Calculated properties

[DFT-HSE06] amorphous Al2O3 on amorphous SiO2, Al atom (bonded to 4 O at 1.75 to 1.94 Å and 1 Al at 2.67 Å; 2.7 Å from the defect's centre; 5.3 Å into the amorphous Al2O3 from the interface) at an O vacancy (charge -2; 5.2 Å into the amorphous Al2O3 from the interface) in a stack (remark: one small model of the interface): q_IAO(Al) in the ground state = 1.02 e
[DD-r²SCAN] ZB gallium arsenide, carbon at an interstitial site (Cᵢ), most stable geometry for each charge state: V_rel (q = +1, EF = VBM) = 15.0 Å³, charge-state +1 relaxation volume, Fermi level pinned to the conduction band edge = 33.3 Å³, minimum dE_f/dε over defect orientations for biaxial tensile strain in the (001) plane, q = +1, EF at the VBM = -161 meV/%, (dE_f/dε_∥)_max over orientations, (001) biaxial strain, tension positive, q = +1, EF = E_VBM = 81 meV/%, lowest slope of formation energy vs. tensile strain among defect orientations, uniaxial stress along [110], charge +1, Fermi level at the valence band maximum = -79 meV/%, formation energy change per unit tensile strain under [110] uniaxial stress, highest value over orientations, q = +1, EF at the valence band maximum = 91 meV/%
[HSE06 on r²SCAN geometries] ZnSe (space group F-43m) doped with 6.9×10²⁰ cm⁻³ Al occupying 3.12% of the Zn sublattice, periodically doped with neutral impurities, r2SCAN cell parameters from before doping, excluding SOC (remark: this method missed its lab check): optical band gap widening of the undoped host with the same number of electrons in the rigid-band model = 1.325 eV, optical effective mass m*_opt from rigidly filling the undoped host's conduction band with as many electrons = 0.370 m₀, unscreened Drude plasma frequency of the pure host with equivalent rigid-band electron doping = 1.60 eV
[r²SCAN with a full core hole] amorphous In-Ga-O with In:Ga = 1:2, O atom (neighbours Ga at 1.83 Å (which has 5 O), Ga at 1.86 Å (5 O), In at 2.17 Å (6 O)), sample 6, generated by quenching, no defect introduced, smeared by 1 eV, energy axis anchored to the peak position measured for ZnO (remark: such values missed their lab check; a learned potential made the glass): oxygen K-edge XAS onset (0.25 Mb cross-section threshold) = 532.30 eV, normalized first moment of the O K-edge XAS spectrum over 528–548 eV = 538.99 eV, O K-edge XANES peak energy (peak 1 of 2) = 534.2 eV, O K-edge XAS peak position (peak 2 of 2) = 539.2 eV
[HSE06 on r²SCAN geometries] amorphous In-Ga-Zn-O (In:Ga:Zn = 4:1:1), H atom (neighbours Zn at 1.73 Å (which has 3 O), In at 1.92 Å (5 O); nearest O at 2.58 and 2.60 Å) at interstitial H (charge -1; as H on metal; nearest metals Zn at 1.7 Å, In at 1.9 Å, In at 3.1 Å, Zn at 3.2 Å and In at 3.2 Å) (remark: such values missed their lab check, which had only other elements; a learned potential made the glass; usually not the lowest form at this charge): ²H quadrupolar coupling constant (C_Q) = 0.052 MHz, electric-field-gradient (EFG) asymmetry η = 0.34
[r²SCAN with HSE06 band edges] ceria (CeO₂), silver at an interstitial site (Agᵢ), dopant-favourable growth limit, μ_Ag − μ_Ag(elemental) = 0 eV (remark: a lower state may be missing; not checked against measurements): defect formation energy at the valence band maximum (q = +3) = -0.68 eV, defect formation energy at the valence band maximum (q = +2) = 0.04 eV, defect formation energy at the valence band maximum (q = +1) = 1.02 eV, formation energy for EF in the middle of the band gap = 2.83 eV
[PBEsol on HSE06 geometries] ZrSiO₄ (zirconium silicate) in I4₁/amd, tetragonal, phosphorus replacing silicon paired with nitrogen replacing oxygen (P_{Si}–N_{O}), charge -1, spin 1/2, about C1 symmetry, nucleus: Zr with 8 O at 2.20 to 2.32 Å, with the most spin (remark: hardly checked against measurements for such a metal; this charge is never the stable one; the orbital term is left out, and may be large; the isotropic part lacks core polarization): ⁹¹Zr dipolar hyperfine term T (A∥ = a_iso + 2T) = 17.9 MHz
[ωB97M-V/SMD//B3LYP-D4] first intermediate in the aqueous cleavage of the Si-Si bond of SiH(OSiH3)(SiH3)-SiH3 (a cluster model of silicon's native oxide) by F⁻ with NH4⁺, 3 further explicit waters, etchant at 1 mol/L, its parts already together, associative path; at this point: adduct: Si–Si(leaving group) Wiberg bond index = 0.95, IAO partial charge of the central Si = 0.74 e, q_IAO(leaving Si) = 0.34 e, Si–F Wiberg index for the newly created bond = 0.35
[LC-ωPBE-D3(BJ)/SMD//B3LYP-D4] aqueous oxidation of the Si-P bond of SiH2(OH)-PH2 (a cluster model of phosphorus-doped silicon) by H2O2 with HCl, 3 extra waters included explicitly, relative to the preassociated etchant at 1 M, multistep oxidation path (remark: this method missed its lab check; the change with temperature is unreliable): log10 of the per-bond transition state theory rate in s⁻¹ at 80 °C with 1 M preformed etchant complex = -5.4
[DFT-HSE06] ferroelectric orthorhombic hafnium oxide, silicon replacing hafnium paired with scandium replacing hafnium (Si_{Hf}–Sc_{Hf}), charge -2, spin 1/2, about C1 symmetry, nucleus: O with 1 Si at 1.70 Å and 2 Hf at 2.09 to 2.24 Å, 1.7 Å from the atom with the most spin (remark: the electron may be partly the host's own; the sign means little, as η is near 1): ¹⁷O quadrupolar coupling constant CQ = -3.57 MHz, EFG asymmetry (Vxx − Vyy)/Vzz = 0.96
[transition-state theory with Eckart tunneling on ωB97M-V//ωB97X-D3(BJ)] vapor-phase ligand metathesis of WBr₅ with GeH₄ giving WHBr₄ and GeH₃Br (remark: not checked against measurements; strong spin-orbit coupling is left out): log₁₀ of the second-order rate constant (cm³ molecule⁻¹ s⁻¹) in the infinite-pressure limit at 100 °C = -22.7, log₁₀ of the second-order rate constant (cm³ molecule⁻¹ s⁻¹) in the infinite-pressure limit at 200 °C = -20.9, log₁₀ of the second-order rate constant (cm³ molecule⁻¹ s⁻¹) in the infinite-pressure limit at 300 °C = -19.6, log₁₀ of the second-order rate constant (cm³ molecule⁻¹ s⁻¹) in the infinite-pressure limit at 400 °C = -18.8
[r²SCAN+rVV10] Pr-doped polar orthorhombic Hf₀.₅Zr₀.₅O₂ (Pca2₁) with Pr on 12.5% of cation sites and charge-compensating vacancies on 3.12% of O sites, zero external stress, random alloy modelled by one Hf₁₄Zr₁₄Pr₄O₆₂ SQS: average Z*_Born(Pr) = 4.16 e, average Z*_Born(Hf) = 5.18 e, average Z*_Born(Zr) = 5.28 e, average Z*_Born(O) = -2.63 e
[LAK on r²SCAN geometries] amorphous In-Ga-Zn-O (In:Ga:Zn = 3:1:1), In atom (bonded to 6 O; 2.63 Å from the defect) at interstitial H (charge +1; as a hydroxyl; nearest metals In at 2.5 Å, Ga at 2.6 Å, Zn at 2.6 Å, In at 2.6 Å and In at 2.7 Å) (remark: such values missed their lab check, which had only other elements; a learned potential made the glass): ¹¹⁵In nuclear quadrupole coupling constant (C_Q) = -248 MHz
[G0W0@ωB97X-D3(BJ)//ωB97X-D3(BJ)] gaseous MoCpMe2, name: (cyclopentadienyl)dimethylmolybdenum (remark: not checked against measurements; a ground state's spin is unsure): vertical ionization energy from occupied level 1 (counted from the HOMO, degenerate levels as one) = 7.0 eV, vertical ionization energy from occupied level 2 (counted from the HOMO, degenerate levels as one) = 8.0 eV, vertical ionization energy from occupied level 3 (counted from the HOMO, degenerate levels as one) = 8.2 eV, vertical ionization energy from occupied level 4 (counted from the HOMO, degenerate levels as one) = 8.5 eV, vertical ionization energy from occupied level 5 (counted from the HOMO, degenerate levels as one) = 8.7 eV, vertical ionization energy from occupied level 6 (counted from the HOMO, degenerate levels as one) = 9.0 eV
[RPBE + harmonic transition-state theory on rescaled r²SCAN geometries and vibrations] TiAl₃ (titanium trialuminide) in I4/mmm, tetragonal, Iᵢ migration, stable site: I in place of Al, Al pushed out, slowest path, close to isotropic (remark: not checked against measurements; the lowest interstitial has a host atom off its site, which may take a high barrier to reach; a lower, broken-up form of the interstitial isn't counted; the small cell strains the saddle, raising its energy; one saddle of the network is mostly a move of host atoms, with an assumed prefactor; a lower path may have been missed; most of the impurity would be trapped at vacancies, so a measured diffusivity would be lower; reaching this path from the most stable site may cost more): log10 diffusivity (m²/s, T = 100 °C) = -35.4, log10 diffusivity (m²/s, T = 400 °C) = -22.7, log10 diffusivity (m²/s, T = 800 °C) = -16.8, Arrhenius activation energy Ea of diffusion at 400 °C = 2.11 eV, log10 D0 (D0 in m²/s, T = 400 °C) = -6.9
[r²SCAN+rVV10] one Au adatom on the Co(0001) surface biaxially compressed by 1.5% (remark: not checked against measurements): adatom migration barrier for hopping in the most favourable direction = 0.081 eV
[HISS] anatase (titanium dioxide), yttrium replacing titanium (Y_{Ti}), total magnetic moment 1 μB for q = 0 and 0 μB for q = -1 (remark: the same atoms are lower as another defect; such values missed their lab check): full width at half maximum of the emission band at 0 K for electron capture at charge 0 = 0.62 eV
[r²SCAN+rVV10//rev-vdW-DF2] reaction Ta(Cp)* → Ta* + (Cp)* on Si-terminated TaSi2(10-12) precovered with 15.7 Si per nm², in-plane cell area 1.53 nm² (remark: the same calculation in rev-vdW-DF2 missed its lab check on clean surfaces' barriers; the layer has a lower arrangement that the search missed; the layer is metastable; DFT didn't follow the whole path; the clean surface's value is doubtful): transition-state energy relative to that on the clean surface, both referenced to the gas phase = 1.06 eV
[rev-vdW-DF2] bare (001)-oriented monoclinic ZrO₂ surface, ordered monolayer of the thiol C8H18S (R-SH → RS* + H*, R = octyl, H* on a surface anion) (remark: not checked against measurements; the surface may rebuild to a lower form; a small difference, which magnifies errors; at one density or more, includes a rearrangement of the surface): incremental reaction energy per added molecule (2.48 → 3.73 nm⁻², negative if exothermic) = -2.1 eV
[ωB97M-V/SMD//B3LYP-D4] NH₃-assisted Si-Ge hydrolysis step in aqueous etching of SiGe (modeled by the SiH₃-GeH₃ cluster), associative alternative to the lowest reaction path identified, at 1 M etchant with 3 more explicit waters (remark: this method missed its lab check; ωB97M-V's barriers for Ge and SiGe are far above those from measured etch rates): activation free energy at 25 °C (largest rise from the reactants or any earlier minimum) = 80.2 kJ mol⁻¹
[r²SCAN+rVV10] clean Si(001)-2×1, band of the Si-Si stretch of SiH bonded to two Cl and Si (mixed with the symmetric Si-Cl stretch of Cl bonded to Si; motion of the slab's own bonds; one mode per cell) at the reacting site after the step SiH2Cl2(g) → SiHCl2* + H* (at the two atoms of one dimer (bare Si and bare Si)), 2.4 nm² cell (remark: the product may have lower forms): d_avg of the bonds involved in the stretching mode = 2.319 Å, bond-parallel Cartesian force constant k∥ between the two bonded atoms = 9.9 eV/Å², relative weight of the specified vibration in the band = 32 %
[PBEsol ΔSCF on r²SCAN+rVV10 geometries] (0001) face of ruthenium with 25% of its hcp hollows filled by oxygen in a 2×2 superstructure, surface Ru atom (bonded to 9 Ru, and to C of the adsorbate; 1.1 Å below the adsorbate-free surface's top heavy atom) beside intact adsorbed CF, adsorbate coverage of 0.99 per nm² (remark: its lab check passed, but had no case like this; at best metastable, as a reacted form is lower): BE(Ru 3d5/2) relative to the Fermi edge with single-line experimental calibration = 279.60 eV, Ru 3d5/2 core-level shift with respect to the substrate line = -0.39 eV
[RPBE//rev-vdW-DF2] SiH3N(CH3)2 adsorbed on Si-terminated IrSi(011) (axes b < a < c) precovered with 3.8 N(CH3)2 per nm², 1.57 nm² cell (remark: the same calculation in rev-vdW-DF2 missed its lab check on clean surfaces; the layer rearranges into a higher form than its reference, and a lower one may exist; it may split as it lands): adsorption energy E_ads (negative = bound) = 1.67 eV
[transition-state theory on rev-vdW-DF2 with r²SCAN+rVV10's prefactor] isolated Au atom adsorbed on the basal plane of single-layer 1T-PtS₂ (remark: the same calculation in r2SCAN+rVV10 missed its lab check on barriers): rate constant k_hop(25 °C) per path, easiest direction = 7.9e+08 s⁻¹, rate constant k_hop(100 °C) per path, easiest direction = 3.2e+09 s⁻¹, rate constant k_hop(250 °C) per path, easiest direction = 1.5e+10 s⁻¹, rate constant k_hop(400 °C) per path, easiest direction = 3.7e+10 s⁻¹
[r²SCAN+rVV10] isolated slab with 6 metal-atom layers built from bulk ferroelectric Pca21 Hf₀.₅Zr₀.₅O₂ in the (111) orientation, polar axis c, Hf and Zr in alternate planes, 1×2 cell, with 2 × (OH⁻ added on the positive face and H⁺ added on the negative face), doped with 1 Si for Hf per 91 Å² cell, dopants in the middle layers (remark: not checked against measurements; sensitive to the arrangement of H; its sign can depend on which middle layer the dopants took): change in the vacuum level difference across the slab relative to the undoped slab (positively polarised face minus negatively polarised face) = 0.00 eV
[PBEsol ΔSCF on r²SCAN+rVV10 geometries] SiO₂ (amorphous, 4.1 surface OH per nm²), C atom (in C7H6O; bonded to H and 2 C; one of 5 alike) of reacted benzaldehyde (inserted into a surface Si-O bond), adsorbate coverage of 0.69 per nm² (remark: not checked against measurements; one small patch, and a learned potential made the glass; the surface is metastable, as it has a lower form; other products may be lower): core-level C 1s binding-energy shift (relative to C bonded to H and 2 C in gaseous benzaldehyde, a mean over 5 such atoms) = -0.63 eV
[DFT-r2SCAN] 2H-aluminum nitride, nitrogen vacancy paired with zinc replacing aluminum (V_{N}–Zn_{Al}), total magnetic moment 0 μB for q = 0 and 1 μB for q = -1 (remark: such values missed their lab check): structural relaxation energy of the q = 0 state from the atomic positions of the q = -1 state = 0.87 eV, Huang–Rhys factor S for relaxation in charge state 0 from the geometry of charge state -1 = 18, 1D effective phonon energy ħΩ, charge 0, 0/-1 CCD = 40 meV, structural relaxation energy of the q = -1 state from the atomic positions of the q = 0 state = 0.83 eV, Huang–Rhys factor S for relaxation in charge state -1 from the geometry of charge state 0 = 17, 1D effective phonon energy ħΩ, charge -1, 0/-1 CCD = 41 meV
[DFT-r2SCAN] a Ga vacancy near the interface of pseudomorphic Al0.5Ga0.5N on GaN(0001), 1.0 Å into the Al0.5Ga0.5N from interface 2, the N face, (000-1), of GaN against Al0.5Ga0.5N, at a site bonded to 4 N (remark: one site in one model; a broken-symmetry spin state; the same calculation in HSE06 missed its lab check): defect effective U parameter centered on charge state 0 = 0.88 eV
[LAK on r²SCAN geometries] amorphous Ga2O3, O atom (bonded to 3 Ga; 2.59 Å from the defect) at interstitial H (charge +1; as a hydroxyl; nearest metals Ga at 2.4 Å, Ga at 2.5 Å, Ga at 2.5 Å, Ga at 2.6 Å and Ga at 3.0 Å) (remark: such values missed their lab check; a learned potential made the glass): ¹⁷O NMR quadrupolar coupling parameter C_Q = 5.29 MHz
[DFT-HSE06] an O vacancy with added NH near the interface of amorphous HfO2 on amorphous In2O3, 2.0 Å into the amorphous HfO2 from interface 1 (remark: one site in one model; the passivant doesn't stay bonded at the defect): net spin magnetic moment in charge state +5 = 1 μB, maximum Hirshfeld spin moment on a single atom (N), charge state +5 = 0.43 μB
[ωB97M-V//ωB97X-D3(BJ)] reactant complex of the gas-phase reaction MoH2Cp2 + C6H5OH → MoH2(OC6H5)Cp + CpH, singlet; second reactant: a molecular model of a phenolic hydroxyl; surface modeled: an oxidised carbon mask, or a resist (remark: not checked against measurements): H_rel (298 K, separated reactants as zero) = -37.3 kJ mol⁻¹
[rev-vdW-DF2] AlH(CH₃) on Al/Ir-terminated IrAl(110) with 3.9 preadsorbed Al atoms/nm², in-plane cell area 1.02 nm² (remark: an adsorbed state may be short-lived): net atoms-in-molecules (AIM) charge of the adsorbate = 0.48 e, change in work function due to adsorption = 0.15 eV, wavenumber of the stiffest harmonic adsorbate mode = 3004 cm^-1